| compound | space group | functional | V/N [Å3/atom] |
|---|---|---|---|
| tetragonal RaMn2P2 (radium manganese phosphide) | I4/mmm, no. 139 | r2SCAN | 22.2 |
| monoclinic La-Pt-Au compound La4Pt5Au2 | P2/m, no. 10 | r2SCAN | 23.4 |
| Mg3Ag6Al2 | P-1 | r2SCAN | 17.7 |
| hexagonal Zr-Zn-Ga-Al compound Zr2Zn2GaAl | P-6m2, no. 187 | r2SCAN | 17.2 |